Calculated properties

Calculations on Ni$_2$AgSi$_4$ [R$\bar{3}$m, #166] with r2SCAN meta-GGA yield a mean net atomic charge of Ni from Bader analysis of -0.98 e, a mean net atomic charge of Ag from Bader analysis of -0.06 e and a mean net atomic charge of Si from Bader analysis of 0.51 e.

With r2SCAN meta-GGA, we obtain for Ni6GeSb [P4/mmm] a mean net atomic charge of Ni from Bader analysis of -0.09 e, a mean net atomic charge of Ge from Bader analysis of 0.20 e and a mean net atomic charge of Sb from Bader analysis of 0.35 e.

With r2SCAN meta-GGA, we obtain for Zr$_2$Co$_2$Zn [P4/mbm, #127] a mean net atomic charge of Zr from Bader analysis of 1.43 e, a mean net atomic charge of Co from Bader analysis of -1.15 e and a mean net atomic charge of Zn from Bader analysis of -0.55 e.

With r²SCAN+rVV10, we obtain for monoclinic TaTe$_2$ [C2/m, #12] a mean net atomic charge of Ta from Bader analysis of 1.22 e and a mean net atomic charge of Te from Bader analysis of -0.61 e.

Calculations on TiNbRhAu [P4mm, #99] with r2SCAN meta-GGA yield a mean net atomic charge of Ti from Bader analysis of 1.34 e, a mean net atomic charge of Nb from Bader analysis of 0.99 e, a mean net atomic charge of Rh from Bader analysis of -1.26 e and a mean net atomic charge of Au from Bader analysis of -1.07 e.

With r²SCAN+rVV10, we obtain for YInPo$_2$ [R$\bar{3}$m, #166] a mean net atomic charge of Y from Bader analysis of 1.76 e, a mean net atomic charge of In from Bader analysis of 0.49 e and a mean net atomic charge of Po from Bader analysis of -1.13 e.

With r2SCAN meta-GGA, we obtain for Ti4V2C3S3 [C2/c] a mean net atomic charge of Ti from Bader analysis of 1.66 e, a mean net atomic charge of V from Bader analysis of 1.43 e, a mean net atomic charge of C from Bader analysis of -1.93 e and a mean net atomic charge of S from Bader analysis of -1.23 e.

With r2SCAN meta-GGA, we obtain for η-Ti$_3$NiAl$_2$N a mean net atomic charge of Ti from Bader analysis of 1.30 e, a mean net atomic charge of Ni from Bader analysis of -3.29 e, a mean net atomic charge of Al from Bader analysis of 0.66 e and a mean net atomic charge of N from Bader analysis of -1.92 e.

With r²SCAN+rVV10, we obtain for V3WSe8 [Cm] a mean net atomic charge of V from Bader analysis of 1.35 e, a mean net atomic charge of W from Bader analysis of 1.21 e and a mean net atomic charge of Se from Bader analysis of -0.66 e.

With r2SCAN meta-GGA, we obtain for Ti$_2$TaAuC [P4/mmm, #123] a mean net atomic charge of Ti from Bader analysis of 1.49 e, a mean net atomic charge of Ta from Bader analysis of 1.37 e, a mean net atomic charge of Au from Bader analysis of -2.11 e and a mean net atomic charge of C from Bader analysis of -2.24 e.

Calculations on Ti2Nb4C3As3 [C2/c] with r2SCAN meta-GGA yield a mean net atomic charge of Ti from Bader analysis of 1.57 e, a mean net atomic charge of Nb from Bader analysis of 1.51 e, a mean net atomic charge of C from Bader analysis of -1.91 e and a mean net atomic charge of As from Bader analysis of -1.15 e.

With r²SCAN+rVV10, we obtain for Rb$_2$CuTaSe$_4$ [Fddd, #70] a mean net atomic charge of Rb from Bader analysis of 0.82 e, a mean net atomic charge of Cu from Bader analysis of 0.34 e, a mean net atomic charge of Ta from Bader analysis of 1.75 e and a mean net atomic charge of Se from Bader analysis of -0.94 e.

Calculations on RbZnBe$_3$F$_9$ [P$\bar{6}$c2, #188] with r2SCAN meta-GGA yield a mean net atomic charge of Rb from Bader analysis of 0.94 e, a mean net atomic charge of Zn from Bader analysis of 1.56 e, a mean net atomic charge of Be from Bader analysis of 1.79 e and a mean net atomic charge of F from Bader analysis of -0.87 e.

Calculations on La$_3$Cu$_2$Zn$_2$Si$_4$ [Immm, #71] with r2SCAN meta-GGA yield a mean net atomic charge of La from Bader analysis of 1.47 e, a mean net atomic charge of Cu from Bader analysis of -0.30 e, a mean net atomic charge of Zn from Bader analysis of -0.41 e and a mean net atomic charge of Si from Bader analysis of -0.75 e.

Calculations on V$_4$FeIr$_5$ [P4/mmm, #123] with r2SCAN meta-GGA yield a mean net atomic charge of V from Bader analysis of 1.22 e, a mean net atomic charge of Fe from Bader analysis of 0.75 e and a mean net atomic charge of Ir from Bader analysis of -1.12 e.

Calculations on K$_2$UZr$_2$Se$_6$ [C2/m, #12] with r²SCAN+rVV10 yield a mean net atomic charge of K from Bader analysis of 0.81 e, a mean net atomic charge of U from Bader analysis of 1.84 e, a mean net atomic charge of Zr from Bader analysis of 1.92 e and a mean net atomic charge of Se from Bader analysis of -1.22 e.